- Au7Cu11Si2 in No. 1: r²SCAN energy of formation -0.02 eV per atom
- As6CaO24Th4 in No. 1: r²SCAN energy of formation -2.48 eV per atom
- LiY15In15AsO48 in P1: HSE06 energy of formation -2.55 eV per atom
- Ca6KO8 in No. 11: r²SCAN energy of formation -2.72 eV per atom
- CuNd3O6 in No. 10: r²SCAN energy of formation -2.91 eV per atom
- TeS in Cccm: r2SCAN+rVV10 energy of formation 0.14 eV per atom
- Ag7CdGdSe8Sn3Te4 in No. 1: r²SCAN energy of formation -0.42 eV per atom
- C2GaS4Zr4 in No. 10: r²SCAN energy of formation -1.33 eV per atom
- V2O5 (vanadium(V) oxide) in No. 12: r2SCAN+D4 energy of formation -2.46 eV per atom [experimental value: V2O5 (Pmmn): formation enthalpy = -1552 kJ/mol (298 K)]
- NO47Si15TaTi8 in No. 1: r2SCANh energy of formation -3.08 eV per atom
- La4Ti3O12 in P21/c: r2SCANh energy of formation -3.64 eV per atom
- Ga4O24Sc11Sn in No. 1: HSE06 energy of formation -3.10 eV per atom
- Mg4Zr5 in P63mc: r²SCAN energy of formation 0.03 eV per atom
- InS4Sc8 in No. 87: r²SCAN energy of formation -1.34 eV per atom
- Rb2CaBr2F2 in I4/mmm: r2SCAN+rVV10 energy of formation -2.88 eV per atom
- Ti8CdB14Sb in P-3m1: r²SCAN energy of formation -0.98 eV per atom